Task: estimate the HSE06 ΔSCF on r²SCAN geometries result for the nearest metal to an H on metal at interstitial H (charge -1) in amorphous gallium-zinc oxide (1:1 Ga:Zn) (remark: not checked against measurements; a learned potential made the glass; some sites aren't minima in HSE06; some sites include a lasting rearrangement of the glass; most sites probably have a lower form).
Answer: intersite spread in the chemical shift of the Zn 2p photoelectron binding energy (1σ, restricted to the 25 sites where that atom is Zn) 0.32 eV

Task: estimate the DFT (LDA) result for AbC/AbC-stacked SnSSe over ZrSe$_{2}$ (S, Sn and Se planes from the bottom up) (stacking sequence read from the bottom up, capital letters denote anions, lattice-matched by strain) (remark: not checked against measurements; rough, as the gap is nearly or fully closed).
Answer: VB edge position relative to E$_{vac}$ on the upper side -5.525 eV and CB edge position vs. top vacuum level -5.447 eV

Q: What does DFT-PBEsol give for the band of the antisymmetric C-H stretch of CH3 bonded to Si (2 modes per cell) at the reacting site after the step SiHMe3 → SiMe3* + H* on bare Mo(110) (1.1 nm² cell) (remark: the product may have lower forms)?
A: The mean length of the bonds involved in the stretch is 1.102 Å.

Q: What does optB88-vdW//rev-vdW-DF2 give for COOH on CO-precovered Rh(211) (9.4 CO/nm²) (surface cell area 1.07 nm²) (remark: the same calculation in rev-vdW-DF2 missed its lab check on clean surfaces; the layer rearranges into a higher form than its reference, and a lower one may exist)?
A: The ΔE$_{form}$ with H$_{2}$O, CH$_{4}$ and H$_{2}$ gases as the energy reference is 1.60 eV and the adsorption energy difference from the bare surface (positive if weaker) is 0.70 eV.

Q: What does transition-state theory on PBEsol give for a Ti monomer on Zr(0001) (remark: the same calculation in r2SCAN+rVV10 missed its lab check on barriers; only a scale, as the barrier is under 3 kT)?
A: The k$_{hop}$ per path along the easiest direction (T = 25 °C) is 1.8e+11 s⁻¹, the k$_{hop}$ per path along the easiest direction (T = 100 °C) is 2.7e+11 s⁻¹, the k$_{hop}$ per path along the easiest direction (T = 250 °C) is 4.5e+11 s⁻¹ and the k$_{hop}$ per path along the easiest direction (T = 400 °C) is 5.9e+11 s⁻¹.

Task: estimate the rev-vdW-DF2 result for the reaction Ni(Me-amd)2* → Ni(Me-amd)* + Me-amd* on Ni/Si-terminated NiSi(111) precovered with 5.2 Cl per nm² (1.54 nm² cell, Me-amd: N,N'-dimethylacetamidinate) (remark: this method missed its lab check on clean surfaces' barriers; the saddle has no imaginary mode on a rigid slab; the surface itself rearranges; the layer rearranges into a higher form than its reference, and a lower one may exist; the search may have missed a lower arrangement of the layer).
Answer: saddle-point energy with respect to the gaseous reactant -3.80 eV and change in transition-state energy from the clean surface, with both energies relative to the gas 0.87 eV

Task: estimate the binary-encounter-Bethe (BEB) theory on G0W0 levels//ωB97X-D3(BJ) result for gaseous Ni(EtCp)(OH) (name: (ethylcyclopentadienyl)(hydroxo)nickel) (remark: not checked against measurements).
Answer: maximum total electron-impact ionization cross section 22.3 Å² and electron impact energy at maximum σ$_{ion}$ 85 eV

Task: estimate the r²SCAN on r²SCAN+rVV10 geometries result for the reaction Si-C + CH3OH → Si-OCH3 + H-C of one molecule with one Si-C bond in Si$_{40}$C$_{44}$H$_{60}$ model of a-SiC:H at 42 at% H (lowest among the bonds of this kind examined) (remark: barely checked against measurements; the glass is a bond-switching model; probably about 0.2 eV too low, to judge by coupled cluster on molecules; the attacked bond doesn't fully break).
Answer: saddle-point energy (isolated molecule + pristine glass taken as zero) 1.52 eV